crystal; symmetry; case; functional; remark; ΔE_sub [eV]
Sr3Hf2O7; Ccce; S substitutional on O (site 2 of 3), substituted fraction x = 1/14; vdW-DF-cx; doubtful: it includes the strain energy of another functional's geometry; 2.38
ZrTiSe3Te; P3m1; Hf substitutional on Ti, substituted fraction x = 1/4; HSE06+D3(BJ); -; -0.53
Y4AsSe3; Pm-3m; Cl substituting for Se, 1 in 12; N12; doubtful: it includes the strain energy of another functional's geometry; 1.16
scheelite-type barium molybdate; I4_1/a; Lu substitutional on Mo, substituted fraction x = 1/4; hybrid DFT (HSE06); -; 5.21
Ga3Al2P2As3; C2; Fe substitutional on Ga (next to 3 As and 1 P), substituted fraction x = 1/9; SevenNet-l3i5 (machine-learned potential); -; 1.52
Ga2Al3N4P; R3m; As substitutional on N (site 3 of 4), substituted fraction x = 1/12; PET-OMAD-S (machine-learned potential); -; 2.63
In5GaAs2Sb4; Pm; Sn substitutional on Sb (site 4 of 4), substituted fraction x = 1/8; PET-OMAD-S (machine-learned potential); -; 0.08
CaPd12Sn3; P4/mmm; Pb substituting for Sn (site 2 of 2), 1 in 6; DFT-LDA; doubtful: it includes the strain energy of another functional's geometry; 0.97
Ag4Cu5; Cm; Pd substitutional on Cu (site 2 of 5), substituted fraction x = 1/20; hybrid DFT (HSE06); -; -0.68
La4YSe5; I4/mmm; Te substitutional on Se (next to 6 La), substituted fraction x = 1/25; hybrid DFT (HSE06); -; 1.03
GaAl3Sb4; Pm; In substitutional on Ga, substituted fraction x = 1/4; hybrid DFT (HSE06); doubtful: it includes the strain energy of another functional's geometry; 0.07
MgCd2Hg2Te5; F222; Bi substitutional on Te (next to 4 Hg), substituted fraction x = 1/15; DFT (PBEsol); -; 1.24
Tl2Hg3Se4; C2/c; As substitutional on Se (site 1 of 2), substituted fraction x = 1/16; MACE-MPA-0+D3(BJ) (machine-learned potential); -; 1.11
Al4CO4 (aluminum tetraoxycarbide); Cmc2_1; Cl substitutional on C, substituted fraction x = 1/4; r²SCAN+D3(BJ); -; 3.21
CoAl2S4; I4_1/amd; Hg substitutional on Al, substituted fraction x = 1/8; DFT (r2SCAN); not the ground state; 4.11
BaAu2SnS4; C222_1; In substitutional on Sn, substituted fraction x = 1/4; DFT (r2SCAN); -; 0.18
FePt2Zn; P4/mmm; Mn substitutional on Fe, substituted fraction x = 1/8; DFT (PBEsol); -; -0.10
TaW3Se6Te2; P-6m2; Nb substitutional on W (next to 3 Se and 3 Te), substituted fraction x = 1/9; rVV10; -; -1.02
Pb2Sn2HgS5; Cm; Cl substitutional on S (site 5 of 5), substituted fraction x = 1/15; r²SCAN+rVV10; -; -0.21
YVO4 (yttrium orthovanadate); I4_1/amd; Na substitutional on Y, substituted fraction x = 1/6; DFT (r2SCAN); -; 10.87
Ga5AlSb6; Pmm2; Pb substituting for Al, 1 in 4; PET-MAD-S 1.6+D3(BJ) (machine-learned potential); -; 1.06
Ge3Si3N8; R3; Ga substitutional on Ge, substituted fraction x = 1/6; N12; doubtful: it includes the strain energy of another functional's geometry; 0.89
cubic yttria; -; Na substitutional on Y (site 1 of 2), substituted fraction x = 1/16; DFT (PBEsol); -; 9.23
Mg3HgSe4; Pmn2_1; Ag substitutional on Hg, substituted fraction x = 1/4; DFT (PBEsol); -; 1.33
V6IrNi; Pm-3; Co substituting for Ir, 1 in 4; r²SCAN+rVV10; -; 1.53
merenskyite (palladium ditelluride); -; B substitutional on Te, substituted fraction x = 1/18; hybrid DFT (HSE06); -; 2.92
Ba2Nb2O7; Cmc21; Zr substituting for Nb (6-fold site), 1 in 8; DFT (r2SCAN); -; 1.06
MnP-type PdSi; Pnma; Ti substituting for Pd, 1 in 16; DFT (r2SCAN); -; 0.47
Hg2Mo2O7; P2/c; vanadium substitutional on Mo, substituted fraction x = 1/8; PET-MAD-S 1.6 (machine-learned potential); -; -0.09
Ba2CuSi2O7; P-42_1m; Bi substitutional on Si, substituted fraction x = 1/8; PET-OMat-S+D3(BJ) (machine-learned potential); -; 7.53
Ti2Ni; Fd-3m; Ga substitutional on Ni, substituted fraction x = 1/8; r²SCAN+rVV10; -; -0.15
SrMg2Rh; Cmcm; Li substitutional on Mg, substituted fraction x = 1/16; SG4; doubtful: it includes the strain energy of another functional's geometry; 0.44